Calculated properties

With PBE, we obtain for skutterudite iron triantimonide (under uniaxial strain of -2.4% in the [111] direction) a density of states within about 0.4 eV of the Fermi level of 0.733 states/eV per atom, a spin polarisation near the Fermi level of -67.10 %, a largest spin moment on one atom of 1.003 μB, an energy relative to the unstrained cell of 4.004 meV/atom and a uniaxial stress, positive in tension of -2.159 GPa.

With PBEsol, we obtain for cubic iron(II) aluminate [Fd-3m, #227] ((001)-plane biaxial strain: +2.25%, cell clamped out of plane) (remark: doubtful: the average over energy may be far from the value at the Fermi level itself, and can even change the other way) a density of states within about 0.4 eV of the Fermi level of 0.398 states/eV per atom.

With TPSS, we obtain for tetragonal Ca3Cu2O4Cl2 [I4/mmm, #139] (+1% isotropic strain within the (001) plane) (remark: doubtful) a density of states within about 0.4 eV of the Fermi level of 0.151 states/eV per atom.

With PBEsol, we obtain for TiVO4 [P-421m] (+2% uniaxial strain along [110]) a density of states within about 0.4 eV of the Fermi level of 0.388 states/eV per atom, a spin polarisation near the Fermi level of 80.75 %, a largest spin moment on one atom of 0.795 μB, an energy relative to the unstrained cell of 4.648 meV/atom and a uniaxial stress, positive in tension of 7.165 GPa.

With PBEsol, we obtain for Ga5SbAs6 [Pmm2] (on the lattice of Ga5AlAs6) a density of states within about 0.4 eV of the Fermi level of 0.239 states/eV per atom.

Calculations on monoclinic CoAuTe4 [P2_1/c, #14] (in the CoCuTe4 lattice) with PBE yield a density of states within about 0.4 eV of the Fermi level of 0.516 states/eV per atom.

Calculations on orthorhombic Nb3MoO8 [C222, #21] (under uniaxial strain of +1.5% in the [001] direction) with PBEsol yield a density of states within about 0.4 eV of the Fermi level of 0.167 states/eV per atom, an energy relative to the unstrained cell of 1.780 meV/atom and a uniaxial stress, positive in tension of 3.487 GPa.

With LDA, we obtain for monoclinic ordered W0.5Mo0.5Te2 [Pm, #6] (+1.5% shear deformation between [010] and [001]) a density of states within about 0.4 eV of the Fermi level of 0.336 states/eV per atom.

With LAK, we obtain for trigonal HfV5CN5 [P3m1, #156] (-1.2% isotropic strain within the (0001) plane) a density of states within about 0.4 eV of the Fermi level of 0.602 states/eV per atom.

Calculations on Chevrel-phase LiMo6Se8 [R-3, #148] (-1.5% isotropic strain within the (0001) plane) with PBE yield a density of states within about 0.4 eV of the Fermi level of 0.526 states/eV per atom.

With PBEsol, we obtain for triclinic Mn3OF5 [P-1, #2] (remark: not the ground state) a density of states within about 0.4 eV of the Fermi level of 0.184 states/eV per atom, a spin polarisation near the Fermi level of 99.80 % and a largest spin moment on one atom of 4.074 μB.

Calculations on Cs3Cu8Se6 [C2/m] (+1% biaxial strain in the (001) plane) with rSCAN (remark: doubtful) yield a density of states within about 0.4 eV of the Fermi level of 0.237 states/eV per atom.